DFT results

r²SCAN run on MgV4S8 (F-43m) finished: density = 3.35 g/cm³, energy above competing phases = 11 meV/atom, cohesive energy = 4.60 eV/atom
r2SCAN+rVV10 run on AgIn5Te4S4 (P-42m) finished: density = 5.21 g/cm³, energy above competing phases = 55 meV/atom, cohesive energy = 3.26 eV/atom
r²SCAN run on Zr3CoSi3 (C2/m) finished: density = 6.00 g/cm³, energy above competing phases = -2 meV/atom, cohesive energy = 6.04 eV/atom, states at Fermi level = 0.37 per eV per atom
r²SCAN run on Sr2Rh12Sn7 (P-6) finished: density = 9.55 g/cm³, energy above competing phases = 36 meV/atom, cohesive energy = 4.83 eV/atom, states at Fermi level = 0.61 per eV per atom
r²SCAN run on PKU-5 (Al4B6O15) finished: density = 2.80 g/cm³, energy above competing phases = -6 meV/atom, cohesive energy = 6.65 eV/atom
r²SCAN run on HfMoC2 (P63/mmc) finished: density = 11.08 g/cm³, energy above competing phases = -6 meV/atom, cohesive energy = 7.44 eV/atom, states at Fermi level = 0.03 per eV per atom
r²SCAN run on AgCrF4 (P21/c) finished: density = 4.93 g/cm³, energy above competing phases = 5 meV/atom, cohesive energy = 4.12 eV/atom
r²SCAN run on ilmenite-type CaSnO3 finished: density = 5.14 g/cm³, energy above competing phases = 13 meV/atom, cohesive energy = 5.26 eV/atom [measured: CaSnO3 (perovskite type, Pnma): density = 5.572 g/cm³ (X-ray cell volume)]
r2SCAN+rVV10 run on GaBr (Cmcm) finished: density = 4.70 g/cm³, energy above competing phases = 109 meV/atom, cohesive energy = 2.78 eV/atom
r2SCAN+rVV10 run on Ca6Zn2In (Immm) finished: density = 2.90 g/cm³, energy above competing phases = 19 meV/atom, cohesive energy = 2.40 eV/atom, states at Fermi level = 0.59 per eV per atom
r2SCAN+U run on delafossite CuGaO2 finished: density = 6.28 g/cm³, energy above competing phases = -27 meV/atom [measured: density = 6.034 g/cm³ (X-ray)]
r2SCAN+rVV10 run on Cu2C6N5H4Br (Cc) finished: density = 2.91 g/cm³, energy above competing phases = 268 meV/atom, cohesive energy = 4.90 eV/atom
r2SCAN+rVV10 run on Y3GeTe2 (Immm) finished: density = 5.88 g/cm³, energy above competing phases = 15 meV/atom, cohesive energy = 5.19 eV/atom, states at Fermi level = 0.32 per eV per atom
r²SCAN run on ScWC2 (R-3m) finished: density = 9.46 g/cm³, energy above competing phases = -18 meV/atom, cohesive energy = 7.28 eV/atom, states at Fermi level = 0.40 per eV per atom
r²SCAN run on CoAl2 (Fd-3m) finished: density = 4.79 g/cm³, energy above competing phases = 45 meV/atom, cohesive energy = 4.36 eV/atom, states at Fermi level = 0.50 per eV per atom
r²SCAN run on NbW2C2 (R-3m) finished: density = 13.45 g/cm³, energy above competing phases = 116 meV/atom, cohesive energy = 7.74 eV/atom, states at Fermi level = 0.38 per eV per atom
r²SCAN run on Hf3Ti2Al3 (R-3m) finished: density = 8.09 g/cm³, energy above competing phases = 105 meV/atom, cohesive energy = 5.20 eV/atom, states at Fermi level = 0.71 per eV per atom
r2SCAN+rVV10 run on jeppeite (K2Ti6O13) (C2/m) finished: density = 3.61 g/cm³, energy above competing phases = -21 meV/atom, cohesive energy = 6.50 eV/atom [measured: density = 3.3 g/cm³ (single crystal, 298 K)]
r2SCAN+rVV10 run on InSb2Se (C2/m) finished: density = 5.81 g/cm³, energy above competing phases = 63 meV/atom, cohesive energy = 3.00 eV/atom
r²SCAN run on PuIn (P4/mmm) finished: density = 11.48 g/cm³, energy above competing phases = 5 meV/atom, cohesive energy = 3.25 eV/atom, states at Fermi level = 1.23 per eV per atom
r2SCAN+rVV10 run on ErCl3 (P63/mmc) finished: density = 3.66 g/cm³, energy above competing phases = 116 meV/atom [measured: ErCl3 (monoclinic, C2/m): density = 3.77 g/cm³ (298 K, X-ray density)]
r2SCAN+rVV10 run on Hf2AlN MAX phase finished: density = 10.65 g/cm³, energy above competing phases = 37 meV/atom, cohesive energy = 6.69 eV/atom, states at Fermi level = 0.32 per eV per atom
r²SCAN run on Ba2PbBiO6 (C2/m) finished: density = 8.07 g/cm³, energy above competing phases = 1 meV/atom, cohesive energy = 4.58 eV/atom, states at Fermi level = 0.09 per eV per atom
r²SCAN run on Ca(N3)2 (Fddd) finished: density = 2.24 g/cm³, energy above competing phases = 86 meV/atom, cohesive energy = 4.60 eV/atom [measured: density = 2.2 g/cm³]